Computed values

K3Na3CuBr8 [C2/m] by r2SCAN+U+rVV10 -> K 3p orbital occupancy per atom 6.0, occupied K 3p band centre relative to the VBM -11.98 eV, Cu 3d orbital occupancy per atom 9.4, occupied Cu 3d band centre relative to the VBM -3.22 eV, Br 4p orbital occupancy per atom 5.7, occupied Br 4p band centre relative to the VBM -1.19 eV
NiYGe2 [Immm] by r²SCAN -> Y 4d orbital occupancy per atom 2.2, yttrium 4d band centre (filled states only, Fermi level at zero) -3.01 eV, Ni 3d orbital occupancy per atom 8.9, nickel 3d band centre (filled states only, Fermi level at zero) -2.39 eV, Ge 4s orbital occupancy per atom 1.4, germanium 4s band centre (filled states only, Fermi level at zero) -9.00 eV
Sc4Se3S [Cmmm] by r²SCAN -> Sc 3d orbital occupancy per atom 2.0, scandium 3d band centre (filled states only, Fermi level at zero) -3.28 eV, Se 4p orbital occupancy per atom 4.8, selenium 4p band centre (filled states only, Fermi level at zero) -5.05 eV, S 3p orbital occupancy per atom 4.7, sulfur 3p band centre (filled states only, Fermi level at zero) -5.92 eV
MnInTaO6 [P42nm] by r2SCAN+U -> Mn 3d orbital occupancy per atom 4.7, occupied Mn 3d band centre relative to the VBM -4.22 eV, In 5s orbital occupancy per atom 0.5, occupied In 5s band centre relative to the VBM -5.53 eV, In 5p orbital occupancy per atom 0.7, occupied In 5p band centre relative to the VBM -3.91 eV
InCo4La7Ge12 [P4/m] by r²SCAN -> La 5d orbital occupancy per atom 2.3, lanthanum 5d band centre (filled states only, Fermi level at zero) -2.59 eV, La 4f orbital occupancy per atom 0.2, lanthanum 4f band centre (filled states only, Fermi level at zero) -1.62 eV, Co 3d orbital occupancy per atom 7.9, cobalt 3d band centre (filled states only, Fermi level at zero) -1.58 eV
RbMgN2H3 [Pnma] by r2SCAN+rVV10 -> Rb 4p orbital occupancy per atom 6.0, occupied Rb 4p band centre relative to the VBM -10.81 eV, N 2p orbital occupancy per atom 4.7, occupied N 2p band centre relative to the VBM -2.42 eV, H 1s orbital occupancy per atom 0.4, occupied H 1s band centre relative to the VBM -5.87 eV
BiMnO5P [P-1] by r2SCAN+U -> Bi 6s orbital occupancy per atom 1.7, occupied Bi 6s band centre relative to the VBM -8.99 eV, Bi 6p orbital occupancy per atom 1.4, occupied Bi 6p band centre relative to the VBM -4.54 eV, Mn 3d orbital occupancy per atom 5.2, occupied Mn 3d band centre relative to the VBM -2.05 eV
Rb2GaB5O10·4H2O [C2221] by r²SCAN -> H 1s orbital occupancy per atom 0.4, occupied H 1s band centre relative to the VBM -5.83 eV, B 2p orbital occupancy per atom 1.1, occupied B 2p band centre relative to the VBM -4.37 eV, O 2p orbital occupancy per atom 5.0, occupied O 2p band centre relative to the VBM -2.56 eV
MnLi4GeO6 [C2] by r2SCAN+U -> Mn 3d orbital occupancy per atom 4.8, occupied Mn 3d band centre relative to the VBM -3.41 eV, Ge 4s orbital occupancy per atom 0.6, occupied Ge 4s band centre relative to the VBM -6.97 eV, Ge 4p orbital occupancy per atom 0.9, occupied Ge 4p band centre relative to the VBM -4.26 eV
CoMoAs [Pnma] by r²SCAN -> As 4p orbital occupancy per atom 3.6, arsenic 4p band centre (filled states only, Fermi level at zero) -5.67 eV
Zn2Cu [C2/m] by r²SCAN -> Cu 3d orbital occupancy per atom 9.8, copper 3d band centre (filled states only, Fermi level at zero) -3.38 eV, Zn 3d orbital occupancy per atom 10, zinc 3d band centre (filled states only, Fermi level at zero) -7.86 eV
Zn3Cu5Y4 [Pm] by r²SCAN -> Y 4d orbital occupancy per atom 2.4, yttrium 4d band centre (filled states only, Fermi level at zero) -2.12 eV, Cu 3d orbital occupancy per atom 9.7, copper 3d band centre (filled states only, Fermi level at zero) -3.22 eV, Zn 3d orbital occupancy per atom 9.9, zinc 3d band centre (filled states only, Fermi level at zero) -7.34 eV
Rh6MoTa [P4/mmm] by r²SCAN -> Ta 5d orbital occupancy per atom 3.7, tantalum 5d band centre (filled states only, Fermi level at zero) -3.56 eV, Mo 4d orbital occupancy per atom 5.0, molybdenum 4d band centre (filled states only, Fermi level at zero) -3.54 eV, Rh 4d orbital occupancy per atom 8.2, rhodium 4d band centre (filled states only, Fermi level at zero) -3.30 eV
La2S6O21 [P-1] by r²SCAN -> La 5d orbital occupancy per atom 1.0, occupied La 5d band centre relative to the VBM -4.68 eV, La 4f orbital occupancy per atom 0.2, occupied La 4f band centre relative to the VBM -2.96 eV, S 3p orbital occupancy per atom 1.3, occupied S 3p band centre relative to the VBM -6.37 eV
Cr2Hf [Cmcm] by r²SCAN -> Hf 5d orbital occupancy per atom 3.1, hafnium 5d band centre (filled states only, Fermi level at zero) -1.75 eV, Cr 3d orbital occupancy per atom 5.1, chromium 3d band centre (filled states only, Fermi level at zero) -1.84 eV
Zn5Tb4Ge6 [Cmc21] by r²SCAN -> Ge 4p orbital occupancy per atom 3.4, germanium 4p band centre (filled states only, Fermi level at zero) -2.95 eV
NpBiLi2Te4 [P2/m] by r2SCAN+rVV10 -> Te 5s orbital occupancy per atom 1.8, occupied Te 5s band centre relative to the VBM -10.67 eV, Te 5p orbital occupancy per atom 4.6, occupied Te 5p band centre relative to the VBM -2.25 eV
GaMnNb [Imma] by r²SCAN -> Ga 4p orbital occupancy per atom 2.5, gallium 4p band centre (filled states only, Fermi level at zero) -3.60 eV
Rb2U3O8(IO3)4 [P-1] by r²SCAN -> I 5p orbital occupancy per atom 2.2, occupied I 5p band centre relative to the VBM -5.32 eV, O 2p orbital occupancy per atom 4.7, occupied O 2p band centre relative to the VBM -2.43 eV
Ga4Ni4Ba3 [I-43m] by r²SCAN -> Ga 4p orbital occupancy per atom 2.6, gallium 4p band centre (filled states only, Fermi level at zero) -2.09 eV
Ir5BaSi3 [Cmcm] by r²SCAN -> Ba 5p orbital occupancy per atom 6.0, barium 5p band centre (filled states only, Fermi level at zero) -12.77 eV, Ir 5d orbital occupancy per atom 8.1, iridium 5d band centre (filled states only, Fermi level at zero) -3.15 eV, Si 3p orbital occupancy per atom 2.9, silicon 3p band centre (filled states only, Fermi level at zero) -4.32 eV
EuNiF5 [C2/c] by r2SCAN+U -> F 2p orbital occupancy per atom 5.6, occupied F 2p band centre relative to the VBM -3.19 eV
In5IrYb [P4/mmm] by r²SCAN -> In 5s orbital occupancy per atom 1.0, indium 5s band centre (filled states only, Fermi level at zero) -5.81 eV, In 5p orbital occupancy per atom 1.9, indium 5p band centre (filled states only, Fermi level at zero) -3.35 eV
SnK4O4 [P-1] by r²SCAN -> K 3p orbital occupancy per atom 6.0, occupied K 3p band centre relative to the VBM -12.08 eV, Sn 5s orbital occupancy per atom 0.9, occupied Sn 5s band centre relative to the VBM -7.12 eV, Sn 5p orbital occupancy per atom 1.0, occupied Sn 5p band centre relative to the VBM -1.99 eV
MnCrScC2 [C2/m] by r²SCAN -> C 2p orbital occupancy per atom 3.4, carbon 2p band centre (filled states only, Fermi level at zero) -4.20 eV
Pt2RhTi [P4/mmm] by r²SCAN -> Ti 3d orbital occupancy per atom 2.7, titanium 3d band centre (filled states only, Fermi level at zero) -2.93 eV, Rh 4d orbital occupancy per atom 8.3, rhodium 4d band centre (filled states only, Fermi level at zero) -2.83 eV, Pt 5d orbital occupancy per atom 8.9, platinum 5d band centre (filled states only, Fermi level at zero) -4.04 eV
RhMnYSi2 [I-4m2] by r²SCAN -> Si 3p orbital occupancy per atom 3.0, silicon 3p band centre (filled states only, Fermi level at zero) -3.63 eV
PtMgSi [Pnma] by r²SCAN -> Pt 5d orbital occupancy per atom 9.1, platinum 5d band centre (filled states only, Fermi level at zero) -4.66 eV, Si 3p orbital occupancy per atom 3.4, silicon 3p band centre (filled states only, Fermi level at zero) -4.39 eV
OsRaO3 [P63/mmc] by r²SCAN -> Os 5d orbital occupancy per atom 5.8, osmium 5d band centre (filled states only, Fermi level at zero) -4.24 eV, O 2p orbital occupancy per atom 5.0, oxygen 2p band centre (filled states only, Fermi level at zero) -5.03 eV
KAl2O6P [C2/c] by r²SCAN -> O 2p orbital occupancy per atom 5.2, occupied O 2p band centre relative to the VBM -2.93 eV
MoMgSr2N4 [Pmmn] by r²SCAN -> Mo 4d orbital occupancy per atom 3.9, occupied Mo 4d band centre relative to the VBM -3.50 eV, N 2p orbital occupancy per atom 4.4, occupied N 2p band centre relative to the VBM -1.96 eV
LaMg2Au4In [R-3m] by r²SCAN -> La 5d orbital occupancy per atom 2.2, lanthanum 5d band centre (filled states only, Fermi level at zero) -2.30 eV, La 4f orbital occupancy per atom 0.2, lanthanum 4f band centre (filled states only, Fermi level at zero) -2.29 eV, Au 5d orbital occupancy per atom 9.7, gold 5d band centre (filled states only, Fermi level at zero) -4.88 eV